Computed values

formula & space group & system & theory & remark & result \\
\hline
ZrGeSb & P4/nmm, #129 & r2SCAN-relaxed structure & PBEsol & - & ballistic-limit conductance per cross-sectional area, current crossing the (001) plane 0.215 ×10¹⁵ S/m²; ballistic-limit conductance per cross-sectional area, current crossing the (100) plane 0.517 ×10¹⁵ S/m²; ballistic-limit conductance per cross-sectional area, current crossing the (110) plane 0.441 ×10¹⁵ S/m²; ballistic-limit conductance per cross-sectional area, current crossing the (101) plane 0.478 ×10¹⁵ S/m²; ballistic-limit conductance per cross-sectional area, current crossing the (111) plane 0.433 ×10¹⁵ S/m² \\
LaNi$_2$AsN & Cmcm, #63 & relaxed using the r2SCAN functional, a the shortest axis and b the longest & r²SCAN with spin–orbit coupling & - & ballistic-limit conductance per cross-sectional area, current crossing the (111) plane 0.525 ×10¹⁵ S/m² \\
titanium osmium phosphide (TiOsP) & P$\bar{6}$2m, #189 & r2SCAN-relaxed structure & LAK & - & ballistic-limit conductance per cross-sectional area, current crossing the (0001) plane 0.697 ×10¹⁵ S/m²; ballistic-limit conductance per cross-sectional area, current crossing the (10$\bar{1}$0) plane 0.327 ×10¹⁵ S/m²; ballistic-limit conductance per cross-sectional area, current crossing the (11$\bar{2}$0) plane 0.321 ×10¹⁵ S/m²; ballistic-limit conductance per cross-sectional area, current crossing the (10$\bar{1}$1) plane 0.609 ×10¹⁵ S/m² \\
C15 LaPt$_2$ & Fd$\bar{3}$m, #227 & r2SCAN-relaxed structure & r2SCAN & - & ballistic-limit conductance per cross-sectional area, current crossing the (001) plane 0.279 ×10¹⁵ S/m²; ballistic-limit conductance per cross-sectional area, current crossing the (110) plane 0.293 ×10¹⁵ S/m²; ballistic-limit conductance per cross-sectional area, current crossing the (111) plane 0.300 ×10¹⁵ S/m² \\
LuSn$_2$ intermetallic & Cmcm, #63 & r2SCAN-relaxed structure, c < a < b & r²SCAN with spin–orbit coupling & - & ballistic-limit conductance per cross-sectional area, current crossing the (111) plane 0.513 ×10¹⁵ S/m² \\
MoPt2-type WPt$_2$ & - & r2SCAN-optimized geometry with lattice parameters a < b < c & PBEsol & - & ballistic-limit conductance per cross-sectional area, current crossing the (001) plane 0.532 ×10¹⁵ S/m²; ballistic-limit conductance per cross-sectional area, current crossing the (100) plane 1.22 ×10¹⁵ S/m²; ballistic-limit conductance per cross-sectional area, current crossing the (010) plane 0.728 ×10¹⁵ S/m²; ballistic-limit conductance per cross-sectional area, current crossing the (110) plane 1.07 ×10¹⁵ S/m²; ballistic-limit conductance per cross-sectional area, current crossing the (101) plane 1.17 ×10¹⁵ S/m²; ballistic-limit conductance per cross-sectional area, current crossing the (011) plane 0.691 ×10¹⁵ S/m² \\
rock-salt SnAs & Fm-3m & - & LAK & not checked against measurements & ballistic-limit conductance per cross-sectional area, current crossing the (001) plane 0.678 ×10¹⁵ S/m²; ballistic-limit conductance per cross-sectional area, current crossing the (110) plane 0.781 ×10¹⁵ S/m²; ballistic-limit conductance per cross-sectional area, current crossing the (111) plane 0.828 ×10¹⁵ S/m²; orientation-averaged ballistic conductance per unit area 0.769 ×10¹⁵ S/m² \\
CuAl2-type AgIn$_2$ & - & - & LAK & not checked against measurements & ballistic-limit conductance per cross-sectional area, current crossing the (001) plane 0.827 ×10¹⁵ S/m²; ballistic-limit conductance per cross-sectional area, current crossing the (100) plane 0.798 ×10¹⁵ S/m²; ballistic-limit conductance per cross-sectional area, current crossing the (110) plane 0.732 ×10¹⁵ S/m²; ballistic-limit conductance per cross-sectional area, current crossing the (101) plane 0.780 ×10¹⁵ S/m²; ballistic-limit conductance per cross-sectional area, current crossing the (111) plane 0.794 ×10¹⁵ S/m²; orientation-averaged ballistic conductance per unit area 0.787 ×10¹⁵ S/m² \\
YPd intermetallic & Cmcm, #63 & - & RPBE & not checked against measurements & ballistic-limit conductance per cross-sectional area, current crossing the (001) plane 0.722 ×10¹⁵ S/m²; ballistic-limit conductance per cross-sectional area, current crossing the (100) plane 0.532 ×10¹⁵ S/m²; ballistic-limit conductance per cross-sectional area, current crossing the (010) plane 0.402 ×10¹⁵ S/m²; ballistic-limit conductance per cross-sectional area, current crossing the (110) plane 0.539 ×10¹⁵ S/m²; ballistic-limit conductance per cross-sectional area, current crossing the (101) plane 0.662 ×10¹⁵ S/m²; ballistic-limit conductance per cross-sectional area, current crossing the (011) plane 0.680 ×10¹⁵ S/m² \\
HfRh intermetallic & Pm$\bar{3}$m, #221 & r2SCAN-relaxed structure & HSE06 & the lattice has imaginary phonons at 295 K in one or more functionals & ballistic-limit conductance per cross-sectional area, current crossing the (001) plane 1.09 ×10¹⁵ S/m²; ballistic-limit conductance per cross-sectional area, current crossing the (110) plane 1.19 ×10¹⁵ S/m²; ballistic-limit conductance per cross-sectional area, current crossing the (111) plane 1.24 ×10¹⁵ S/m² \\
rock-salt HfN & - & r2SCAN-relaxed structure & LAK & - & ballistic-limit conductance per cross-sectional area, current crossing the (001) plane 1.06 ×10¹⁵ S/m²; ballistic-limit conductance per cross-sectional area, current crossing the (110) plane 1.15 ×10¹⁵ S/m²; ballistic-limit conductance per cross-sectional area, current crossing the (111) plane 1.18 ×10¹⁵ S/m² \\
NaCl-type LuBi & - & r2SCAN-relaxed structure & r²SCAN with spin–orbit coupling & without dispersion, so weakly bound layers or chains may lie too far apart & ballistic-limit conductance per cross-sectional area, current crossing the (001) plane 0.127 ×10¹⁵ S/m²; ballistic-limit conductance per cross-sectional area, current crossing the (110) plane 0.131 ×10¹⁵ S/m²; ballistic-limit conductance per cross-sectional area, current crossing the (111) plane 0.135 ×10¹⁵ S/m² \\
LaIr$_3$ intermetallic & R$\bar{3}$m, #166 & r2SCAN-relaxed structure & PBEsol & - & ballistic-limit conductance per cross-sectional area, current crossing the (0001) plane 0.437 ×10¹⁵ S/m²; ballistic-limit conductance per cross-sectional area, current crossing the (10$\bar{1}$0) plane 0.452 ×10¹⁵ S/m²; ballistic-limit conductance per cross-sectional area, current crossing the (11$\bar{2}$0) plane 0.451 ×10¹⁵ S/m²; ballistic-limit conductance per cross-sectional area, current crossing the (10$\bar{1}$1) plane 0.453 ×10¹⁵ S/m² \\
A15 Mo$_3$Al & Pm$\bar{3}$n, #223 & r2SCAN-relaxed structure & r2SCAN & - & ballistic-limit conductance per cross-sectional area, current crossing the (001) plane 0.564 ×10¹⁵ S/m²; ballistic-limit conductance per cross-sectional area, current crossing the (110) plane 0.494 ×10¹⁵ S/m²; ballistic-limit conductance per cross-sectional area, current crossing the (111) plane 0.504 ×10¹⁵ S/m² \\
lutetium nickel germanide (LuNi$_2$Ge$_2$) & I4/mmm, #139 & - & RPBE & not checked against measurements & ballistic-limit conductance per cross-sectional area, current crossing the (001) plane 0.753 ×10¹⁵ S/m²; ballistic-limit conductance per cross-sectional area, current crossing the (100) plane 0.619 ×10¹⁵ S/m²; ballistic-limit conductance per cross-sectional area, current crossing the (110) plane 0.601 ×10¹⁵ S/m²; ballistic-limit conductance per cross-sectional area, current crossing the (101) plane 0.661 ×10¹⁵ S/m²; ballistic-limit conductance per cross-sectional area, current crossing the (111) plane 0.625 ×10¹⁵ S/m²; orientation-averaged ballistic conductance per unit area 0.678 ×10¹⁵ S/m² \\
TaZn$_2$ intermetallic & P6$_3$/mmc, #194 & r2SCAN-relaxed structure & r2SCAN & - & ballistic-limit conductance per cross-sectional area, current crossing the (0001) plane 0.319 ×10¹⁵ S/m²; ballistic-limit conductance per cross-sectional area, current crossing the (10$\bar{1}$0) plane 0.251 ×10¹⁵ S/m²; ballistic-limit conductance per cross-sectional area, current crossing the (11$\bar{2}$0) plane 0.247 ×10¹⁵ S/m²; ballistic-limit conductance per cross-sectional area, current crossing the (10$\bar{1}$1) plane 0.270 ×10¹⁵ S/m² \\
lutetium aluminum silicide (Lu$_2$AlSi$_2$) & Immm, #71 & r2SCAN-optimized geometry with lattice parameters a < b < c & r²SCAN with spin–orbit coupling & - & ballistic-limit conductance per cross-sectional area, current crossing the (001) plane 0.332 ×10¹⁵ S/m²; ballistic-limit conductance per cross-sectional area, current crossing the (100) plane 0.444 ×10¹⁵ S/m²; ballistic-limit conductance per cross-sectional area, current crossing the (010) plane 0.649 ×10¹⁵ S/m²; ballistic-limit conductance per cross-sectional area, current crossing the (110) plane 0.528 ×10¹⁵ S/m²; ballistic-limit conductance per cross-sectional area, current crossing the (101) plane 0.433 ×10¹⁵ S/m²; ballistic-limit conductance per cross-sectional area, current crossing the (011) plane 0.583 ×10¹⁵ S/m² \\
lithium lanthanum germanide (LiLaGe$_2$) & Pnma, #62 & r2SCAN-relaxed structure, b < a < c & r²SCAN with spin–orbit coupling & - & ballistic-limit conductance per cross-sectional area, current crossing the (111) plane 0.191 ×10¹⁵ S/m² \\
C54 TiGe$_2$ & Fddd, #70 & r2SCAN-optimized geometry with lattice parameters a < b < c & PBEsol & - & ballistic-limit conductance per cross-sectional area, current crossing the (001) plane 0.475 ×10¹⁵ S/m²; ballistic-limit conductance per cross-sectional area, current crossing the (100) plane 0.579 ×10¹⁵ S/m²; ballistic-limit conductance per cross-sectional area, current crossing the (010) plane 0.504 ×10¹⁵ S/m²; ballistic-limit conductance per cross-sectional area, current crossing the (110) plane 0.559 ×10¹⁵ S/m²; ballistic-limit conductance per cross-sectional area, current crossing the (101) plane 0.548 ×10¹⁵ S/m²; ballistic-limit conductance per cross-sectional area, current crossing the (011) plane 0.531 ×10¹⁵ S/m² \\
alpha-WC & - & - & r²SCAN with spin–orbit coupling & not checked against measurements & ballistic-limit conductance per cross-sectional area, current crossing the (0001) plane 0.204 ×10¹⁵ S/m²; ballistic-limit conductance per cross-sectional area, current crossing the (10$\bar{1}$0) plane 0.238 ×10¹⁵ S/m²; ballistic-limit conductance per cross-sectional area, current crossing the (11$\bar{2}$0) plane 0.238 ×10¹⁵ S/m²; ballistic-limit conductance per cross-sectional area, current crossing the (10$\bar{1}$1) plane 0.242 ×10¹⁵ S/m²; orientation-averaged ballistic conductance per unit area 0.238 ×10¹⁵ S/m² \\
Zr$_2$CS MAX phase & - & r2SCAN-relaxed structure & r²SCAN with spin–orbit coupling & - & ballistic-limit conductance per cross-sectional area, current crossing the (0001) plane 0.165 ×10¹⁵ S/m²; ballistic-limit conductance per cross-sectional area, current crossing the (10$\bar{1}$0) plane 0.281 ×10¹⁵ S/m²; ballistic-limit conductance per cross-sectional area, current crossing the (11$\bar{2}$0) plane 0.279 ×10¹⁵ S/m²; ballistic-limit conductance per cross-sectional area, current crossing the (10$\bar{1}$1) plane 0.278 ×10¹⁵ S/m² \\
Y$_2$Pt intermetallic & Pnma, #62 & r2SCAN-relaxed structure, b < a < c & r²SCAN with spin–orbit coupling & - & ballistic-limit conductance per cross-sectional area, current crossing the (111) plane 0.340 ×10¹⁵ S/m² \\
lutetium magnesium germanide (Lu$_2$MgGe$_2$) & P4/mbm, #127 & r2SCAN-relaxed structure & r2SCAN & - & ballistic-limit conductance per cross-sectional area, current crossing the (001) plane 0.288 ×10¹⁵ S/m²; ballistic-limit conductance per cross-sectional area, current crossing the (100) plane 0.195 ×10¹⁵ S/m²; ballistic-limit conductance per cross-sectional area, current crossing the (110) plane 0.184 ×10¹⁵ S/m²; ballistic-limit conductance per cross-sectional area, current crossing the (101) plane 0.275 ×10¹⁵ S/m²; ballistic-limit conductance per cross-sectional area, current crossing the (111) plane 0.264 ×10¹⁵ S/m² \\
yttrium cobalt silicide (YCoSi$_2$) & Cmcm, #63 & r2SCAN-relaxed structure, c < a < b & LAK & - & ballistic-limit conductance per cross-sectional area, current crossing the (001) plane 0.744 ×10¹⁵ S/m²; ballistic-limit conductance per cross-sectional area, current crossing the (100) plane 0.621 ×10¹⁵ S/m²; ballistic-limit conductance per cross-sectional area, current crossing the (010) plane 0.309 ×10¹⁵ S/m²; ballistic-limit conductance per cross-sectional area, current crossing the (110) plane 0.611 ×10¹⁵ S/m²; ballistic-limit conductance per cross-sectional area, current crossing the (101) plane 0.692 ×10¹⁵ S/m²; ballistic-limit conductance per cross-sectional area, current crossing the (011) plane 0.729 ×10¹⁵ S/m² \\